DFT results

PBEsol run on tetragonal RuRhAl2 (P4/mmm, no. 123) finished: lowest ω_opt(Γ) (< 0 if imaginary) = 146.4 cm⁻¹
PBEsol run on tetragonal CuCoAl2 (I4/mmm, no. 139) finished: enthalpy of formation = -0.4 eV/atom
r2SCAN run on monoclinic TaSbO5 (Pm, no. 6) (remark: doubtful: it includes the strain energy of another functional's geometry) finished: enthalpy of formation = -2.3 eV/atom
rev-vdW-DF2 run on PbBeSSe (P-6m2) finished: enthalpy of formation = -0.5 eV/atom
PBEsol run on cubic PtInSn (F-43m, no. 216), under uniaxial strain of +3.6% in the [001] direction, other dimensions fixed finished: near-Fermi-level density of states (DOS, window half-width ≈ 0.2 eV) = 0.328 states/eV per atom, mean Fermi speed = 10.03 10⁵ m/s, elastic strain energy = 12.97 meV/atom, applied uniaxial stress (σ > 0 for tension) = 5.070 GPa
rSCAN run on cubic YPt3 (Pm-3m, no. 221), keeping the ScPt3 lattice finished: near-Fermi-level density of states (DOS, window half-width ≈ 0.2 eV) = 0.573 states/eV per atom, mean Fermi speed = 4.671 10⁵ m/s
PBE run on orthorhombic GeSi2O6 (C222, no. 21), +3% [010] uniaxial strain finished: elastic strain energy = 3.476 meV/atom, applied uniaxial stress (σ > 0 for tension) = 2.721 GPa
PBEsol run on 3R-InAgO2 (remark: doubtful) finished: mean electronic dielectric constant ε_∞ = 5.669, n_avg (long-wavelength limit, mean over directions) = 2.381
LDA run on orthorhombic zinc metasilicate (ZnSiO3) (Ibam, no. 72) (remark: doubtful: it includes the strain energy of another functional's geometry) finished: enthalpy of formation = -2.5 eV/atom; vs experiment: ZnSiO3 (phase not stated): formation enthalpy = -1260 kJ/mol (298 K)
LDA run on hexagonal aluminum nitride (AlN) (P63/mmc, no. 194) finished: CBM effective mass = 0.30 m₀
PBEsol run on tetragonal Fe6PdNi (P4/mmm, no. 123) finished: net spin moment = 2.1 Bohr magnetons per atom
rSCAN run on rock-salt titanium carbide (Fm-3m, no. 225), under an applied pressure of 12 GPa (remark: without LO-TO splitting) finished: highest optical phonon frequency at Γ = 557 cm⁻¹
PBE+D3 run on tetragonal CsLiZnF4 (P4/mmm, no. 123), under an applied pressure of 2 GPa finished: directionally averaged hole effective mass (harmonic mean) = 1.504 m₀
LDA run on InGaAl2O6 (Cm), +1% uniaxial strain along [001] finished: directionally averaged hole effective mass (harmonic mean) = 1.087 m₀, elastic strain energy = 0.300 meV/atom, applied uniaxial stress (σ > 0 for tension) = 1.151 GPa
PBEsol run on GeBi2S2Te2 (I-4m2), at 2 GPa finished: a = 5.836 Å, unit-cell parameter c = 10.74 Å, ρ = 7.351 g cm⁻³, average nearest-neighbour interatomic distance = 2.769 Å, min. Te–1NN distance = 2.952 Å, longest center-to-vertex distance in the Te coordination polyhedron = 3.132 Å
PBEsol run on tetragonal NaLiSe (P4/nmm, no. 129) finished: Debye temperature Θ_D from the average sound velocity = 308.4 K